{"formula": "BeSe4Zn3", "sg": "No. 215", "xc": "r2SCAN+rVV10", "compression modulus [GPa]": 71}
{"formula": "BaDy2S4", "sg": "No. 141", "xc": "HSE06 hybrid DFT", "high-frequency dielectric constant ε_∞": 4.90, "lowest optical phonon frequency ω_opt(Γ) [cm⁻¹]": 25, "highest zone-centre vibrational frequency including the LO shift [cm⁻¹]": 310}
{"formula": "Ba3O7Ta2", "sg": "No. 139", "xc": "Boltzmann equation in r2SCAN", "relative coherence contribution to the lattice thermal conductivity at 300 K (BTE, r2SCAN) [%]": 2.74, "⟨Γ/ω⟩ (phonon BTE, r2SCAN, 300 K) [%]": 1.38}
{"formula": "K5AgI4", "sg": "I4/mmm", "xc": "HSE06 hybrid DFT", "calculated direct band gap [eV]": 2.39}
{"formula": "Sc2FeAl4Si2", "sg": "I4/mmm", "xc": "r2SCAN meta-GGA", "spectral width of the hyperbolic region [eV]": 0.00, "C* (CIE L*C*h)": 3, "CIELAB L*": 73, "a* value": 2, "b* color value (+ yellow, − blue)": 2.7, "smallest principal value of ħω_p [eV]": 2.49}
{"formula": "GaGeTe", "sg": "R-3m", "xc": "r2SCAN meta-GGA", "average volume per atom [Å3/atom]": 28.7}
{"formula": "O3PtTi", "sg": "No. 2", "xc": "Boltzmann equation in r2SCAN+U", "off-diagonal share of the phonon thermal conductivity at 300 K (Hubbard-corrected r2SCAN) [%]": 4.76, "lattice thermal conductivity anisotropy κ_max/κ_min at 300 K (r2SCAN+U, BTE)": 1.89, "smallest principal value of the lattice thermal conductivity tensor at 300 K from the Boltzmann transport equation with r²SCAN+U [W/(m K)]": 4.75, "mode-averaged phonon linewidth normalized by frequency at 300 K in r2SCAN with a Hubbard U correction [%]": 2.9, "orientation-averaged phonon thermal conductivity at T = 300 K from r²SCAN+U Boltzmann transport calculations [W/(m K)]": 7.31}
{"formula": "(110)-oriented BeO2Zn surface", "sg": "No. 122", "xc": "r2SCAN+rVV10", "surface energy σ [J m⁻²]": 1.54}
{"formula": "(101)-oriented AgInS4Si surface", "sg": "No. 82", "xc": "r2SCAN+rVV10", "remark": "may be polar", "surface energy σ [J m⁻²]": 0.64}
{"formula": "(061)-oriented Al4Si2Th surface", "sg": "No. 65", "xc": "r2SCAN meta-GGA", "surface energy σ [J m⁻²]": 1.03}
{"formula": "Nb2O13Te4", "sg": "No. 2", "xc": "r2SCAN with the gap of HSE06, with independent particles", "maximum principal long-wavelength index of refraction": 2.24, "single-oscillator energy E_0 [eV]": 7.3}
{"formula": "GaInTe4Zn", "sg": "No. 82", "xc": "r2SCAN meta-GGA", "r2SCAN phonon thermal conductivity in the a direction at 300 K from Boltzmann transport theory [W/(m K)]": 4.62, "lattice contribution to the thermal conductivity along b at 300 K (Boltzmann transport, r2SCAN meta-GGA) [W/(m K)]": 4.62, "κ_L,c(300 K) from DFT (r2SCAN) + phonon BTE [W/(m K)]": 3.98, "MFP below which phonons contribute 50% of κ_lat at 300 K (r²SCAN, BTE) [nm]": 84.2, "κ_L (avg., isotopically pure, 300 K, r2SCAN-BTE) [W/(m K)]": 4.48, "proportion of heat-carrying phonon scattering due to four-phonon interactions in an r2SCAN BTE calculation at 300 K [%]": 8.6}